First-principles data

When the (0001) surface of Cu2HfP2 (space group P-3m1, no. 164) (film thickness 12.2 Å) is calculated with DFT-r2SCAN, the electronic DOS in a window of about ±0.2 eV centered on the Fermi energy is 0.137 states/eV per atom.
When a nanosheet of Janus PtSSe (space group P3m1, no. 156) (3-layer) is calculated with DFT (LDA) (remark: doubtful), the electronic DOS in a window of about ±0.2 eV centered on the Fermi energy is 0.171 states/eV per atom.
When CaGa (space group Cmcm) is calculated with DFT-PBEsol, the electronic DOS in a window of about ±0.2 eV centered on the Fermi energy is 0.469 states/eV per atom.
When the (10-10) surface of AuCu3Sn4 (space group P-3m1, no. 164) (film thickness 3.7 Å) is calculated with PBE+D3(BJ), the electronic DOS in a window of about ±0.2 eV centered on the Fermi energy is 0.520 states/eV per atom.